DFT results

Formula, Space group, System, Functional, Remark, Result
PbSi2N4, Imma, -, GFN1-xTB (tight binding), without LO-TO splitting, highest zone-center phonon 721 cm⁻¹
GaInAsBi, R3m, -, PET-OMAD-S (machine-learned potential), -, volume 29.8 Å³ per atom
Pt3Pd, Cmmm, "ε_[100] = -1%, uniaxial", PBEsol, -, longest distance from Pd to its first shell of neighbours 2.764 Å; mean transverse strain 0.370 %
beta-titanium, -, -, GFN1-xTB (tight binding), doubtful: the cell is unstable against strain in DFT, elastic constant C11 105.5 GPa; elastic constant C12 147.7 GPa; elastic constant C44 92.31 GPa